Computed values

According to r2SCAN+rVV10, w-Al0.67Sc0.33N:(Hf,C) with Hf substituting 4.17% of cations and C substituting 4.17% of anions (cell relaxed to zero stress, single Al30Sc16Hf2C2N46 SQS, lowest-energy polarization inversion path found with no imposed uniformity, 48 f.u.) has a volume per cation at the transition state of 23.28 Å^3, a lattice parameter ratio c/a of the transition-state structure of 1.432 and a calculated E_gap (at the transition state) of 1.98 eV. According to PBEsol, the band of the Si-O stretch of OH bonded to Si (the higher in wavenumber of 2 such; one mode per cell) at the reacting site before the step Al-O-H* + Hf(NMe2)4 → Al-O-Hf(NMe2)3* + HNMe2 (earlier: AlMe3 monomer binds at O-H and loses Me as CH4, then H2O replaces the grafted group's Me with OH, releasing CH4 (twice)) on (101) surface of α-cristobalite SiO2 with 4.9 Q³ silanols/nm² (in-plane cell area of 1.6 nm²) (remark: not checked against measurements) has an IR intensity per cell from the dynamic dipole normal to the surface of 32 km/mol. According to r2SCAN ΔSCF, a Zn atom (neighbours O at 1.84, 1.87 and 1.96 Å; nearest metal Zn at 2.79 Å) in amorphous In-Ga-Zn oxide (In:Ga:Zn = 1:2:1) (defect-free, quenched sample 8) (remark: not checked against measurements; a learned potential made the glass) has a Zn 2p BE shift vs. mean Zn BE of the defect-free film of 0.11 eV. According to RPBE ΔSCF on r2SCAN+rVV10 geometries, a surface Ta atom (bonded to 5 N, and to C of the adsorbate; 0.6 Å below the adsorbate-free surface's top heavy atom; one of 2 alike) beside intact adsorbed benzene on bare cubic TaN(100), distorted (coverage 0.65 per nm²) (remark: its lab check passed, but had no case like this; the thin slab distorts; the surface is metastable, as it has a lower form; the slab is probably too thin, so it may be 0.4 eV off; its calibration, in a metal, may not carry over) has a binding energy of the Ta 4f7/2 photoemission line (zero at the Fermi level, calibrated using one measured line) of 23.67 eV. At the r2SCAN on HSE06 geometries level, Sc_Hf–N_O in polar orthorhombic hafnium oxide (space group Pca21, orthorhombic) (charge +3, spin 1/2, on the O site with 3 Hf at a mean 2.10 Å, about C1 symmetry, nucleus: O with 1 N at 1.35 Å, 1 Sc at 2.27 Å and 2 Hf at 2.30 to 2.43 Å, 1.35 Å from the atom with the most spin) (remark: the electron may be partly the host's own; in a test radical the isotropic part was over 25% off the all-electron value) shows a ¹⁷O isotropic hyperfine coupling constant of -26.3 MHz and an A_dip(¹⁷O) (A∥ = A_iso + 2A_dip) of -26.6 MHz. According to HSE06, H_i–B_In in cubic indium phosphide (space group F-43m, cubic) (charge 0, spin 1/2, about C3v symmetry, nucleus: In with 4 P at 2.55 to 2.58 Å, 6.67 Å from the atom with the most spin, mean of 3 alike) (remark: this charge is never the stable one; the isotropic part lacks core polarization) has an A(¹¹⁵In) principal value (smallest in magnitude) of 60.4 MHz, an indium-115 hyperfine tensor eigenvalue with the second-largest absolute value of 61.3 MHz and a ¹¹⁵In HFC tensor principal value of greatest magnitude of 71.9 MHz. At the RPBE ΔSCF on r2SCAN+rVV10 geometries level, a Ru atom (bonded to 5 C, and to 4 Mo of the surface) of intact adsorbed (benzene)(1,3-cyclohexadiene)ruthenium on bare Mo(110) (coverage 0.89 per nm²) (remark: not checked against measurements; partly dissociated, with a bond stretched by over 18%; less sure for a transition metal in a compound) shows a core-level Ru 3d5/2 binding-energy shift (relative to Ru bonded to 10 C in gaseous Ru(C6H6)(chd), after adding the adsorbate-free surface's work function) of -1.22 eV. According to PBEsol on HSE06 geometries, Ti_Mg–Li_Mg in magnesium oxide (MgO) (space group Fm-3m, cubic) (charge 0, spin 1/2, about Cs symmetry, nucleus: O with 1 Ti at 2.09 Å and 5 Mg at 2.12 to 2.13 Å, 2.09 Å from the atom with the most spin, mean of 2 alike) has a ¹⁷O isotropic hyperfine coupling constant of 2.13 MHz, an A_dip(¹⁷O) (A∥ = A_iso + 2A_dip) of -4.37 MHz, a ¹⁷O NQCC of 0.87 MHz and a site spin magnetisation (Voronoi-cell integration) of 0.032 electrons. According to r2SCAN+rVV10 on r2SCAN geometries, Mo_i in amorphous Al3O3N (total cell charge 0, mean over cells of the lowest-energy site) (remark: not checked against measurements; a learned potential made the glass) has a solution energy with bulk molybdenum as the reference state of 4.12 eV and a solution energy relative to an isolated Mo atom of -1.87 eV. At the r2SCAN level, an O atom (bonded to 2 Ga and 1 Zn; 3.80 Å from the defect) at an O vacancy holding two H (charge +2; as one H on metal and a hydroxyl; the missing O was bonded to 2 Ga and 1 Zn; nearest metals Ga at 1.9 Å, Ga at 1.9 Å, Ga at 3.5 Å, Zn at 3.8 Å and Ga at 3.8 Å) in amorphous Ga-Zn oxide (Ga:Zn = 1:1) (remark: such values missed their lab check; a learned potential made the glass; includes a lasting rearrangement of the glass) shows a ¹⁷O NMR quadrupolar coupling parameter C_Q of 5.18 MHz and an electric field gradient asymmetry parameter of 0.56. According to HSE06, Si_Ga–Fe_Ga in wurtzite gallium nitride (space group P63mc, hexagonal) (most stable configuration of each charge state) (remark: not checked against measurements) has an Ω_rel for q = +1 with E_F at the valence-band maximum of -4.1 Å^3, a relaxation volume for q = +1, E_F at the CBM of 2.0 Å^3, a biaxial strain coefficient of the formation energy ((001) plane, tensile strain positive) in charge state +1, Fermi energy at the valence-band maximum of 44 meV/%, a rate of change of the formation energy with uniaxial-stress tensile strain along [100], q = +1, Fermi energy at the valence band edge, lowest value over orientations of 7 meV/% and a max ∂E_form/∂ε for [100] uniaxial stress, tension positive, maximum taken over orientations, charge state q = +1, ε_F = VBM of 19 meV/%. At the optB88-vdW//rev-vdW-DF2 level, NbI5* on NbSi2(10-12) (Si-terminated) with 5.2 I per nm² pre-adsorbed (in-plane cell area 1.53 nm²) (remark: the same calculation in rev-vdW-DF2 missed its lab check on clean surfaces; it may split as it lands) shows an adsorption energy, with more negative values meaning stronger binding of -1.28 eV.